tetragonal Rh3Ga2Al (P4/mmm)
functional: DFT (r2SCAN)
remark: metallic, and in good metals electrons carry most of the heat
B/G: 2.40
longitudinal acoustic velocity: 5.82 km s⁻¹
transverse elastic wave velocity vt: 3.02 km s⁻¹
vm: 3.38 km s⁻¹
Debye characteristic temperature: 423 K
minimum lattice contribution to the thermal conductivity: 1.2 W/(m·K)

hexagonal Sr2FeGa3 (P6_3/mmc)
functional: DFT (r2SCAN)
Fe 3d orbital occupancy per atom: 6.6
Fe 3d-band center vs. EF (occupied states): -2.66 eV
Ga 4s orbital occupancy per atom: 1.4
Ga 4s-band center vs. EF (occupied states): -5.92 eV
Ga 4p orbital occupancy per atom: 2.7
Ga 4p-band center vs. EF (occupied states): -2.16 eV

tetragonal Np2Pt2In (P4/mbm)
functional: DFT (r2SCAN)
cell volume per atom: 23.0 A^3/atom

HfMnGa (P63/mmc)
functional: DFT (r2SCAN)
mean Hf Bader volume: 15.6 Å^3
mean Mn Bader volume: 15.5 Å^3
mean Ga Bader volume: 19.4 Å^3

AuSn2Se (R-3m)
functional: r2SCAN+rVV10
real relative permittivity (n² − k²) at 633 nm: -15
ε″(633 nm): 27

cubic ScCoSb (F-43m)
functional: DFT (r2SCAN)
3d-projected local density of states at the Fermi level per eV per scandium atom: 0.77
3d-projected local density of states at the Fermi level per eV per cobalt atom: 1.74
5s-projected local density of states at the Fermi level per eV per antimony atom: 0.019
5p-projected local density of states at the Fermi level per eV per antimony atom: 0.38

orthorhombic PbBiO2Br (Cmcm)
functional: r2SCAN shifted to the HSE06 gap
index of refraction along a at a wavelength of 589 nm: 2.46
refractive index nb at 589 nm: 2.35
index of refraction along c at a wavelength of 589 nm: 2.47

orthorhombic CaPt5Si3 (Cmcm)
functional: DFT (r2SCAN)
real relative permittivity (n² − k²) at 633 nm: 1.4
ε″(633 nm): 19

triclinic RbNaSiS3 (P-1)
functional: r2SCAN+rVV10 shifted to the HSE06 gap
refractive index in the long-wavelength limit: 1.93
ε_inf: 3.74
n(589 nm): 1.99
zero-frequency electronic birefringence Δn(0): 0.099
birefringence value (Δn) at λ = 589 nm: 0.113
Abbe number: 25

trigonal LiRaGaF6 (P312)
functional: DFT (r2SCAN)
energy separation between the two highest valence bands: 0.00 eV

orthorhombic Ti6MoCo5 (Cmmm)
functional: DFT (r2SCAN)
calculated band gap: 0.00 eV

monoclinic Cu2NiGeO4 (P2/m)
functional: r2SCAN+U
Cu 3d orbital occupancy per atom: 9.6
VBM-referenced center of mass of the occupied Cu 3d partial DOS: -1.74 eV
Ni 3d orbital occupancy per atom: 8.2
VBM-referenced center of mass of the occupied Ni 3d partial DOS: -3.63 eV
Ge 4s orbital occupancy per atom: 0.6
VBM-referenced center of mass of the occupied Ge 4s partial DOS: -9.59 eV